Mn-Co compound Mn5Co3 (Cmmm), (001) surface, Mn2Co2-terminated, with Mn3Co beneath and, on the other side, Mn3Co-terminated, with Mn2Co2 beneath by r²SCAN -> surface energy averaged over both terminations 2.28 J/m2, tensile surface stress averaged over both faces and all in-plane directions -0.1 N/m
lithium copper oxide (Li2CuO2) (C2/m), (001) surface, Li-terminated, with O beneath by r²SCAN -> surface relaxation Δz of the outer Li atoms (relative to the slab center, outward positive) -0.04 angstrom
CsNaMoO4·2H2O(010) surface (P212121), terminated by half a layer of O, with H, half a layer of O and MoOH beneath, from the bulk band edges by HSE -> VBM depth below vacuum 7.8 eV
HfSiO4 (I41/amd), Si on Hf's site next to interstitial H by PBE0 -> binding energy (Si_Hf^• + H_i^• -> (Si_Hf–H_i)^••, positive if bound) 0.82 eV, binding energy (Si_Hf^× + H_i^• -> (Si_Hf–H_i)^•, positive if bound) 1.10 eV, binding energy (Si_Hf^× + H_i′ -> (Si_Hf–H_i)′, positive if bound) 2.67 eV
quadruple perovskite Cr4Mn3LaO12(110) surface, terminated by 2 O, with Mn2Cr2O2 beneath, from the bulk band edges by r2SCAN+U -> VBM depth below vacuum 6.2 eV
ferroelectric TaLiO3 (R3c), Cl incorporated on the O sublattice by r2SCAN with HSE06 band edges (remark: further charges may be stable) -> ε(+1/0) − E_v 4.84 eV, E_c − ε(+1/0) 0.54 eV
gamma-Ge3N4 (Fd-3m), N vacancy by HSE -> ε(+3/+2) − E_v 0.80 eV, E_c − ε(+3/+2) 2.64 eV, ε(+2/+1) − E_v 0.90 eV, E_c − ε(+2/+1) 2.54 eV, ε(+1/0) − E_v 2.87 eV, E_c − ε(+1/0) 0.57 eV
cesium rubidium platinum hydride (CsRbPtH2) (R3m), missing H atom, Wyckoff site 3a, x = 0, y = 0, z = 0.83 by HSE -> ε(+1/0) − E_v 1.42 eV, E_c − ε(+1/0) 1.81 eV, ε(0/−1) − E_v 3.14 eV, E_c − ε(0/−1) 0.09 eV
hexagonal ZrP (P63/mmc), (0001) surface, ending in half a plane of P over Zr by r²SCAN -> surface formation energy 2.1 J/m2
Li3AlN2 (Ia-3), O on N's site, site 8a at 0 0 0 by HSE (remark: further charges may be stable) -> ε(+1/0) − E_v 4.08 eV, E_c − ε(+1/0) 0.07 eV
SrZr4P6O24 (R-3), interstitial Zr, growth conditions giving the lowest defect formation energy by r2SCAN with HSE06 band edges (remark: further charges may be stable) -> formation energy (charge +4, Fermi level at VBM) -9.26 eV, formation energy (charge +3, Fermi level at VBM) -6.69 eV, formation energy (charge +2, Fermi level at VBM) -3.12 eV, formation energy (charge +1, Fermi level at VBM) 1.98 eV, formation energy (charge 0, Fermi level at VBM) 7.87 eV
wurtzite BeTe (P63mc), H interstitial, growth conditions giving the lowest defect formation energy by r2SCAN with HSE06 band edges -> ΔH_f (E_F = E_VBM + E_g/2) 1.56 eV
cubic Laves phase Be2Nb(100) surface, terminated by half a layer of Nb, with 2 Be beneath by r²SCAN -> work function Φ 3.8 eV
yttrium scandium indium selenide (YSc2In3Se6) (C2/m), Zr incorporated on the Y sublattice, growth conditions giving the lowest defect formation energy by r2SCAN+rVV10 with HSE06 band edges -> formation energy (charge +1, Fermi level at VBM) 0.22 eV, formation energy (charge 0, Fermi level at VBM) 0.48 eV, formation energy (charge -1, Fermi level at VBM) 0.96 eV, formation energy (charge -2, Fermi level at VBM) 1.88 eV
Y2C electride (R-3m), dilute Mg incorporated on the Y sublattice by r2SCAN+rVV10 -> enthalpy of solution at saturation 0.70 eV, solute-induced volume change -5.2 Å³ per solute atom
CuNbO3 (C2/m), interstitial Cu by DD-RSH-CAM (remark: further charges may be stable) -> ε(+2/+1) − E_v 1.48 eV, E_c − ε(+2/+1) 1.64 eV, ε(+1/0) − E_v 2.30 eV, E_c − ε(+1/0) 0.82 eV